Calculated properties

Dy<sub>2</sub>O<sub>2</sub>(CN<sub>2</sub>) (P-3m1, #164) / DFT (r2SCAN) / C<sub>11</sub> 200 GPa / C<sub>12</sub> 98.0 GPa / C<sub>13</sub> 92.4 GPa / C<sub>33</sub> 254 GPa / C<sub>44</sub> 9.0 GPa / C<sub>14</sub> -3.4 GPa
C<sub>6</sub>H<sub>10</sub>N<sub>8</sub>S<sub>2</sub> (C2/c, #15) / r2SCAN+rVV10 / C<sub>44</sub> 8.3 GPa / C<sub>55</sub> 14.2 GPa / C<sub>66</sub> 5.9 GPa / C<sub>15</sub> 5.0 GPa / C<sub>25</sub> 4.7 GPa / C<sub>35</sub> 4.8 GPa
YAu<sub>2</sub>GaAl (P4/nmm, #129) / DFT (r2SCAN) / C<sub>11</sub> 157 GPa / C<sub>12</sub> 73.5 GPa / C<sub>13</sub> 101 GPa / C<sub>33</sub> 154 GPa / C<sub>44</sub> 39.9 GPa / C<sub>66</sub> 32.5 GPa
Ca<sub>2</sub>YCu<sub>2</sub> (P4/mbm, #127) / DFT (r2SCAN) / C<sub>11</sub> 71.3 GPa / C<sub>12</sub> 31.9 GPa / C<sub>13</sub> 34.1 GPa / C<sub>33</sub> 57.5 GPa / C<sub>44</sub> 26.5 GPa / C<sub>66</sub> 20.3 GPa
TiTeSe (P2<sub>1</sub>/m, #11) / r2SCAN+rVV10 / C<sub>44</sub> 12.1 GPa / C<sub>55</sub> 11.7 GPa / C<sub>66</sub> 37.9 GPa / C<sub>15</sub> 3.5 GPa / C<sub>25</sub> -3.4 GPa / C<sub>35</sub> 3.6 GPa
La<sub>6</sub>Ag<sub>2</sub>Zn (P-3m1, #164) / DFT (r2SCAN) / C<sub>11</sub> 61.3 GPa / C<sub>12</sub> 34.8 GPa / C<sub>13</sub> 23.5 GPa / C<sub>33</sub> 73.3 GPa / C<sub>44</sub> 13.5 GPa / C<sub>14</sub> -1.7 GPa
Sc<sub>6</sub>Pt<sub>5</sub>Ag (Immm, #71) / DFT (r2SCAN) / C<sub>11</sub> 202 GPa / C<sub>12</sub> 117 GPa / C<sub>13</sub> 98.8 GPa / C<sub>22</sub> 180 GPa / C<sub>23</sub> 120 GPa / C<sub>33</sub> 196 GPa
CsCl-type LuZn / DFT (r2SCAN) / C<sub>11</sub> 113 GPa / C<sub>12</sub> 56.4 GPa / C<sub>44</sub> 62.0 GPa
devitrite (Na<sub>2</sub>Ca<sub>3</sub>Si<sub>6</sub>O<sub>16</sub>) / DFT (r2SCAN) / C<sub>24</sub> -11.0 GPa / C<sub>25</sub> -0.1 GPa / C<sub>26</sub> 9.0 GPa / C<sub>34</sub> -2.1 GPa / C<sub>35</sub> 2.1 GPa / C<sub>36</sub> -2.1 GPa
Ag<sub>2</sub>MnSb<sub>2</sub>S<sub>6</sub> (C2/m, #12) / DFT (r2SCAN) / C<sub>46</sub> 2.5 GPa
CrFeGe2 (P21) / DFT (r2SCAN) / C<sub>11</sub> 266 GPa / C<sub>12</sub> 86.1 GPa / C<sub>13</sub> 96.5 GPa / C<sub>22</sub> 271 GPa / C<sub>23</sub> 86.8 GPa / C<sub>33</sub> 261 GPa
FeNi<sub>2</sub> (C2/m, #12) / DFT (r2SCAN) / C<sub>44</sub> 135 GPa / C<sub>55</sub> 73.5 GPa / C<sub>66</sub> 134 GPa / C<sub>15</sub> 27.2 GPa / C<sub>25</sub> -15.2 GPa / C<sub>35</sub> -37.6 GPa
Zr<sub>2</sub>MnIr<sub>3</sub> (R-3m, #166) / DFT (r2SCAN) / C<sub>11</sub> 391 GPa / C<sub>12</sub> 124 GPa / C<sub>13</sub> 142 GPa / C<sub>33</sub> 385 GPa / C<sub>44</sub> 81.5 GPa / C<sub>14</sub> 8.6 GPa
K<sub>2</sub>S<sub>3</sub>O<sub>6</sub> (Pnma, #62) / DFT (r2SCAN) / C<sub>11</sub> 46.8 GPa / C<sub>12</sub> 12.6 GPa / C<sub>13</sub> 12.3 GPa / C<sub>22</sub> 34.1 GPa / C<sub>23</sub> 12.1 GPa / C<sub>33</sub> 21.9 GPa
L12 LuAl<sub>3</sub> / DFT (r2SCAN) / C<sub>11</sub> 187 GPa / C<sub>12</sub> 39.1 GPa / C<sub>44</sub> 76.7 GPa
TaRhS4 (Pmn21) / r2SCAN+rVV10 / C<sub>11</sub> 191 GPa / C<sub>12</sub> 45.2 GPa / C<sub>13</sub> 15.3 GPa / C<sub>22</sub> 147 GPa / C<sub>23</sub> 14.0 GPa / C<sub>33</sub> 40.0 GPa
ordered Hf<sub>0.875</sub>Zr<sub>0.125</sub>O<sub>2</sub> (I-4m2, #119) / DFT (r2SCAN) / C<sub>11</sub> 392 GPa / C<sub>12</sub> 245 GPa / C<sub>13</sub> 69.6 GPa / C<sub>33</sub> 312 GPa / C<sub>44</sub> 18.4 GPa / C<sub>66</sub> 182 GPa
C<sub>18</sub>H<sub>26</sub>CuN<sub>4</sub>O<sub>4</sub> (P-1, #2) / r2SCAN+rVV10 / C<sub>11</sub> 28.1 GPa / C<sub>12</sub> 15.7 GPa / C<sub>13</sub> 8.2 GPa / C<sub>22</sub> 24.8 GPa / C<sub>23</sub> 6.3 GPa / C<sub>33</sub> 19.3 GPa
Ca₂AlTiO₅ (Cc) / r2SCAN+U / C<sub>44</sub> 78.1 GPa / C<sub>55</sub> 65.8 GPa / C<sub>66</sub> 55.3 GPa / C<sub>15</sub> -6.7 GPa / C<sub>25</sub> -17.0 GPa / C<sub>35</sub> -9.0 GPa
La<sub>5</sub>Al<sub>4</sub> (C2/m, #12) / DFT (r2SCAN) / C<sub>44</sub> 36.0 GPa / C<sub>55</sub> 21.5 GPa / C<sub>66</sub> 32.1 GPa / C<sub>15</sub> 19.7 GPa / C<sub>25</sub> -0.7 GPa / C<sub>35</sub> 13.4 GPa
Ca<sub>2</sub>Ni<sub>3</sub>PtSi<sub>4</sub> (P-4m2, #115) / DFT (r2SCAN) / C<sub>11</sub> 207 GPa / C<sub>12</sub> 59.3 GPa / C<sub>13</sub> 98.2 GPa / C<sub>33</sub> 204 GPa / C<sub>44</sub> 78.6 GPa / C<sub>66</sub> 29.0 GPa
Ba<sub>2</sub>CaCuMn<sub>2</sub>F<sub>14</sub> (C2/c, #15) / r2SCAN+U / C<sub>11</sub> 90.1 GPa / C<sub>12</sub> 45.9 GPa / C<sub>13</sub> 32.6 GPa / C<sub>22</sub> 97.3 GPa / C<sub>23</sub> 40.8 GPa / C<sub>33</sub> 111 GPa
NbCr2Si6 (C222) / DFT (r2SCAN) / C<sub>44</sub> 147 GPa / C<sub>55</sub> 158 GPa / C<sub>66</sub> 154 GPa
SrCa<sub>2</sub>Ga<sub>3</sub> (Cmmm, #65) / DFT (r2SCAN) / C<sub>11</sub> 81.5 GPa / C<sub>12</sub> 5.0 GPa / C<sub>13</sub> 28.7 GPa / C<sub>22</sub> 83.0 GPa / C<sub>23</sub> 28.7 GPa / C<sub>33</sub> 56.8 GPa
Sr<sub>2</sub>RhZn<sub>3</sub> (Pmm2, #25) / DFT (r2SCAN) / C<sub>44</sub> 21.0 GPa / C<sub>55</sub> 22.1 GPa / C<sub>66</sub> 23.2 GPa
CaAl2Si2-type BaCd<sub>2</sub>As<sub>2</sub> (P-3m1, #164) / r2SCAN+rVV10 / C<sub>11</sub> 101 GPa / C<sub>12</sub> 31.5 GPa / C<sub>13</sub> 30.6 GPa / C<sub>33</sub> 89.9 GPa / C<sub>44</sub> 26.9 GPa / C<sub>14</sub> 5.7 GPa
Sc<sub>2</sub>V<sub>3</sub>Si<sub>4</sub> (P2<sub>1</sub>/c, #14) / DFT (r2SCAN) / C<sub>11</sub> 267 GPa / C<sub>12</sub> 81.0 GPa / C<sub>13</sub> 58.6 GPa / C<sub>22</sub> 268 GPa / C<sub>23</sub> 57.4 GPa / C<sub>33</sub> 320 GPa
Nb3V3Sb2 (Pmm2) / DFT (r2SCAN) / C<sub>11</sub> 364 GPa / C<sub>12</sub> 100 GPa / C<sub>13</sub> 95.2 GPa / C<sub>22</sub> 300 GPa / C<sub>23</sub> 114 GPa / C<sub>33</sub> 331 GPa
Ca2AgZnF8 (P-1) / DFT (r2SCAN) / C<sub>45</sub> -5.4 GPa / C<sub>46</sub> 2.1 GPa / C<sub>56</sub> -3.1 GPa
CoMn<sub>2</sub>Te<sub>4</sub> (C2/m, #12) / DFT (r2SCAN) / C<sub>44</sub> 32.9 GPa / C<sub>55</sub> 23.9 GPa / C<sub>66</sub> 21.1 GPa / C<sub>15</sub> -8.9 GPa / C<sub>25</sub> 6.5 GPa / C<sub>35</sub> 0.8 GPa
Te<sub>3</sub>SeO<sub>8</sub> (P-1, #2) / r2SCAN+rVV10 / C<sub>44</sub> 14.6 GPa / C<sub>55</sub> 18.3 GPa / C<sub>66</sub> 33.5 GPa / C<sub>14</sub> 0.2 GPa / C<sub>15</sub> -3.6 GPa / C<sub>16</sub> -2.0 GPa
LuOs2Al10 (Cmcm) / DFT (r2SCAN) / C<sub>11</sub> 247 GPa / C<sub>12</sub> 65.8 GPa / C<sub>13</sub> 69.0 GPa / C<sub>22</sub> 290 GPa / C<sub>23</sub> 68.9 GPa / C<sub>33</sub> 248 GPa